BaPbTi2O6 (I4mm, tetragonal), gap: own, wavelength: 248, period: 100, width: 30, height: 150 / Meep, on r2SCAN with the gap of VASP's r2SCAN / extinction ratio of the wire-grid polarizer at 248 nm 44.4 dB / WGP transmittance T at λ = 248 nm 42 %